Simulation summary

(011) monoclinic Ag2MgF8 surface (P2_1/c, #14), F termination above F (out of AgF), Ag (out of AgF), F and F, from the bulk band edges | r2SCAN meta-GGA | electron affinity: 8.32 eV
corundum (Al2O3), Ti_{Al}–Y_{Al} complex | HSE06 hybrid DFT | binding energy (positive if they attract) (Ti_Al(+1) + Y_Al(+1) → Ti_Al–Y_Al(+2)): -0.09 eV | binding energy (positive if they attract) (Ti_Al(+1) + Y_Al(0) → Ti_Al–Y_Al(+1)): 0.19 eV | binding energy (positive if they attract) (Ti_Al(0) + Y_Al(0) → Ti_Al–Y_Al(0)): 0.08 eV | binding energy (positive if they attract) (Ti_Al(-1) + Y_Al(0) → Ti_Al–Y_Al(-1)): 0.29 eV | binding energy (positive if they attract) (Ti_Al(-1) + Y_Al(0) + e⁻ → Ti_Al–Y_Al(-2)): 0.41 eV
orthorhombic Cr2Te2IBr (Pmm2, #25) | r2SCAN+rVV10 | states at Fermi level with spin-orbit coupling: 0.18 per eV per atom
LuV0.25P0.75O4 (I4_1/amd, #141), configurationally random alloy | r2SCAN meta-GGA | mixing energy: 3.6 meV/atom | interaction parameter: 0.115 eV per shared site | density: 6.46 g/cm³ | volume above Vegard's law: 0.1 %